When La2Ag3AuGa4 [P-4m2] is calculated with DFT-r2SCAN, the ħω_p (intraband, unscreened) is 4.94 eV, the lowest principal unscreened plasma frequency is 4.21 eV, the lowest-energy plasmon is 11.85 eV, the −ε′/ε″ (633 nm) is 0.62, the fraction of incident sunlight absorbed by an opaque specimen is 37 % and the daylight transmission at 10 nm thickness is 34 %.

When Au₅Ag₅Pt₂ [C2/m] is calculated with DFT-r2SCAN, the ħω_p (intraband, unscreened) is 5.98 eV, the lowest principal unscreened plasma frequency is 5.42 eV, the −ε′/ε″ (633 nm) is 0.72, the fraction of incident sunlight absorbed by an opaque specimen is 30 %, the daylight transmission at 10 nm thickness is 33 % and the width of the energy range where the principal components of Re ε differ in sign is 0.00 eV.

We ran DFT-r2SCAN on Ba2Ge3 [Imm2] and found that its ħω_p (intraband, unscreened) is 2.91 eV, its lowest principal unscreened plasma frequency is 1.40 eV, its lowest-energy plasmon is 11.05 eV, its fraction of incident sunlight absorbed by an opaque specimen is 60 %, its daylight transmission at 10 nm thickness is 41 % and its width of the energy range where the principal components of Re ε differ in sign is 0.57 eV.

We ran DFT-r2SCAN on Sn₆Au₃Sr₂ [P-62m] and found that its ħω_p (intraband, unscreened) is 3.38 eV, its lowest principal unscreened plasma frequency is 2.98 eV, its lowest-energy plasmon is 12.12 eV, its −ε′/ε″ (633 nm) is 0.20, its fraction of incident sunlight absorbed by an opaque specimen is 38 % and its daylight transmission at 10 nm thickness is 21 %.

When Ga₂AgSrGe [Imm2] is calculated with DFT-r2SCAN, the ħω_p (intraband, unscreened) is 4.46 eV, the lowest principal unscreened plasma frequency is 3.52 eV, the lowest-energy plasmon is 13.18 eV, the fraction of incident sunlight absorbed by an opaque specimen is 44 %, the daylight transmission at 10 nm thickness is 18 % and the width of the energy range where the principal components of Re ε differ in sign is 0.00 eV.

When Ga₄Ag₂PdBa [R-3m] is calculated with DFT-r2SCAN, the ħω_p (intraband, unscreened) is 5.14 eV, the lowest principal unscreened plasma frequency is 2.07 eV, the lowest-energy plasmon is 11.48 eV, the −ε′/ε″ (633 nm) is 0.25, the fraction of incident sunlight absorbed by an opaque specimen is 36 % and the daylight transmission at 10 nm thickness is 28 %.

We ran DFT-r2SCAN on Ga₄Au₃Ba [P4/mmm] and found that its ħω_p (intraband, unscreened) is 5.63 eV, its lowest principal unscreened plasma frequency is 3.83 eV, its lowest-energy plasmon is 11.91 eV, its −ε′/ε″ (633 nm) is 0.80, its fraction of incident sunlight absorbed by an opaque specimen is 31 % and its daylight transmission at 10 nm thickness is 23 %.

When Sn₄ZnAu₃Ca₂ [P-4m2] is calculated with DFT-r2SCAN, the ħω_p (intraband, unscreened) is 4.48 eV, the lowest principal unscreened plasma frequency is 3.10 eV, the lowest-energy plasmon is 12.49 eV, the fraction of incident sunlight absorbed by an opaque specimen is 41 %, the daylight transmission at 10 nm thickness is 21 % and the width of the energy range where the principal components of Re ε differ in sign is 0.00 eV.

We ran DFT-r2SCAN on ZnPd₈Y₃ [R3m] and found that its ħω_p (intraband, unscreened) is 3.16 eV, its lowest principal unscreened plasma frequency is 3.10 eV, its lowest-energy plasmon is 9.66 eV, its fraction of incident sunlight absorbed by an opaque specimen is 41 %, its daylight transmission at 10 nm thickness is 20 % and its width of the energy range where the principal components of Re ε differ in sign is 0.00 eV.

We ran DFT-r2SCAN on Y2NiPd [Pmn21] and found that its ħω_p (intraband, unscreened) is 3.64 eV, its lowest principal unscreened plasma frequency is 2.95 eV, its lowest-energy plasmon is 12.01 eV, its −ε′/ε″ (633 nm) is 0.16, its fraction of incident sunlight absorbed by an opaque specimen is 41 % and its daylight transmission at 10 nm thickness is 26 %.

When AlAg₂Sc₃ [Cmmm] is calculated with DFT-r2SCAN, the ħω_p (intraband, unscreened) is 3.93 eV, the lowest principal unscreened plasma frequency is 3.79 eV, the lowest-energy plasmon is 12.20 eV, the −ε′/ε″ (633 nm) is 0.17, the fraction of incident sunlight absorbed by an opaque specimen is 46 % and the daylight transmission at 10 nm thickness is 35 %.

We ran DFT-r2SCAN on In₄PtYb [Cmcm] and found that its ħω_p (intraband, unscreened) is 4.41 eV, its lowest principal unscreened plasma frequency is 3.55 eV, its lowest-energy plasmon is 12.12 eV, its −ε′/ε″ (633 nm) is 0.22, its fraction of incident sunlight absorbed by an opaque specimen is 33 % and its daylight transmission at 10 nm thickness is 17 %.

When YPd2AgGa2 [P-3m1] is calculated with DFT-r2SCAN, the ħω_p (intraband, unscreened) is 6.10 eV, the lowest principal unscreened plasma frequency is 5.39 eV, the lowest-energy plasmon is 2.66 eV, the width of the transparent region above the plasmon frequency is 0.00 eV, the −ε′/ε″ (633 nm) is 1.2 and the fraction of incident sunlight absorbed by an opaque specimen is 29 %.

We ran DFT-r2SCAN on IrCr₃V₄ [P4/mmm] and found that its ħω_p (intraband, unscreened) is 3.92 eV, its lowest-energy plasmon is 10.64 eV, its fraction of incident sunlight absorbed by an opaque specimen is 41 %, its daylight transmission at 10 nm thickness is 11 %, its width of the energy range where the principal components of Re ε differ in sign is 0.00 eV and its mean imaginary part of the interband dielectric function from 800 to 2500 nm is 34.

When Ca2Au3Al4Ge2 [Cmmm] is calculated with DFT-r2SCAN, the ħω_p (intraband, unscreened) is 5.12 eV, the lowest principal unscreened plasma frequency is 3.65 eV, the lowest-energy plasmon is 14.16 eV, the −ε′/ε″ (633 nm) is 0.28, the fraction of incident sunlight absorbed by an opaque specimen is 40 % and the daylight transmission at 10 nm thickness is 42 %.

When InTeS [Cmcm] is calculated with r2SCAN+rVV10, the ħω_p (intraband, unscreened) is 3.95 eV, the lowest principal unscreened plasma frequency is 0.67 eV, the lowest-energy plasmon is 15.86 eV, the interband absorption onset energy is 0.47 eV, the fraction of incident sunlight absorbed by an opaque specimen is 60 % and the daylight transmission at 10 nm thickness is 42 %.

When Ni₂LaGe [R-3m] is calculated with DFT-r2SCAN, the ħω_p (intraband, unscreened) is 4.89 eV, the lowest principal unscreened plasma frequency is 3.11 eV, the lowest-energy plasmon is 12.93 eV, the −ε′/ε″ (633 nm) is 0.36, the fraction of incident sunlight absorbed by an opaque specimen is 41 % and the daylight transmission at 10 nm thickness is 34 %.

When Y6BiP2Se3 [C2/m] is calculated with r2SCAN+rVV10, the ħω_p (intraband, unscreened) is 3.15 eV, the lowest principal unscreened plasma frequency is 2.42 eV, the lowest-energy plasmon is 16.50 eV, the fraction of incident sunlight absorbed by an opaque specimen is 59 %, the daylight transmission at 10 nm thickness is 62 % and the width of the energy range where the principal components of Re ε differ in sign is 0.00 eV.

We ran DFT-r2SCAN on YCoIr [Imma] and found that its ħω_p (intraband, unscreened) is 3.63 eV, its lowest principal unscreened plasma frequency is 3.49 eV, its lowest-energy plasmon is 13.48 eV, its −ε′/ε″ (633 nm) is 0.03, its fraction of incident sunlight absorbed by an opaque specimen is 40 % and its daylight transmission at 10 nm thickness is 18 %.

We ran DFT-r2SCAN on Sc2AgAu [P4/mmm] and found that its ħω_p (intraband, unscreened) is 5.40 eV, its lowest principal unscreened plasma frequency is 5.30 eV, its lowest-energy plasmon is 11.52 eV, its −ε′/ε″ (633 nm) is 0.48, its fraction of incident sunlight absorbed by an opaque specimen is 41 % and its daylight transmission at 10 nm thickness is 58 %.

When CaLaPtCu [F-43m] is calculated with DFT-r2SCAN, the ħω_p (intraband, unscreened) is 4.69 eV, the lowest-energy plasmon is 10.34 eV, the fraction of incident sunlight absorbed by an opaque specimen is 44 %, the daylight transmission at 10 nm thickness is 28 % and the mean imaginary part of the interband dielectric function from 800 to 2500 nm is 24.

We ran DFT-r2SCAN on Zr5AlSb2 [I4/mcm] and found that its ħω_p (intraband, unscreened) is 2.75 eV, its lowest principal unscreened plasma frequency is 1.87 eV, its lowest-energy plasmon is 17.13 eV, its fraction of incident sunlight absorbed by an opaque specimen is 46 %, its daylight transmission at 10 nm thickness is 32 % and its width of the energy range where the principal components of Re ε differ in sign is 0.00 eV.

We ran DFT-r2SCAN on Zn₃Pd₇ [C2/m] and found that its ħω_p (intraband, unscreened) is 4.04 eV, its lowest principal unscreened plasma frequency is 3.47 eV, its −ε′/ε″ (633 nm) is 0.39, its fraction of incident sunlight absorbed by an opaque specimen is 36 %, its daylight transmission at 10 nm thickness is 23 % and its width of the energy range where the principal components of Re ε differ in sign is 0.00 eV.

When La3GeS2 [P-3m1] is calculated with r2SCAN+rVV10, the ħω_p (intraband, unscreened) is 3.21 eV, the lowest-energy plasmon is 11.98 eV, the fraction of incident sunlight absorbed by an opaque specimen is 63 %, the daylight transmission at 10 nm thickness is 53 %, the width of the energy range where the principal components of Re ε differ in sign is 0.00 eV and the mean imaginary part of the interband dielectric function from 800 to 2500 nm is 10.